DFT results

[PET-OMat-S (machine-learned potential)] Rh5Au in P4/mmm, using the Pt5Au cell parameters (remark: without LO-TO splitting): highest phonon wavenumber at q = 0 (without LO–TO splitting) = 187 cm⁻¹